{"compound": "aluminum", "space_group": "Fm-3m", "system": "H–vacancy complex, vacancy creation plus H insertion from a H2 gas reservoir, H–Al coordination number 3", "method": "r2SCAN+rVV10 on rescaled r2SCAN geometries", "remark": "not checked against measurements", "energy of solution ΔE_sol (ZPE not included) [eV]": 1.18, "heat of solution with the ZPE correction calculated in r2SCAN [eV]": 1.22}
{"compound": "PtAl2", "space_group": "Fm-3m", "system": "O trapped at a vacancy of Al, O next to 3 Al, one Pt atom moved from its own site to a site of Al, including the vacancy's formation, O taken from H2O with release of H2, removed Al referred to the pure element", "method": "PBEsol on rescaled r2SCAN geometries", "remark": "not checked against measurements", "energy of solution ΔE_sol (ZPE not included) [eV]": 2.43, "heat of solution with the ZPE correction calculated in r2SCAN [eV]": 2.20}
{"compound": "titanium nitride", "space_group": "Fm-3m", "system": "Mn interstitial", "method": "optB86b-vdW on r2SCAN geometries", "remark": "not checked against measurements", "heat of solution of Mn from bulk manganese [eV]": 6.59}
{"compound": "amorphous Ti42C17N41 with one added Li atom", "system": "initial guess: largest voids, structure relaxed, mean across sites", "method": "RPBE on r2SCAN geometries", "remark": "not checked against measurements; a learned potential made the glass", "formation energy with μ_Li = E(bulk Li) [eV]": -0.88}